Simulation summary

r²SCAN gives diamond (Fd-3m) with In on 3.12% of the C sites (5.5×10²¹ cm⁻³) (periodic array of neutral dopants, at the undoped r2SCAN lattice, site symmetry -43m) (remark: not checked against measurements) a mean radius R1 of the first coordination shell of In of 1.898 Å, an off-centre displacement of indium of 0.00 Å and a mean NN distance dNN of the replaced atom (undoped host) of 1.541 Å.